Calculated properties

According to DFT-r2SCAN, Y2MnAg [P4/mmm] has a magnetization M of 0.94 μ_B/atom.
At the DFT-r2SCAN level, ZrVB4 [P6/mmm] shows a calculated band gap of 0.00 eV.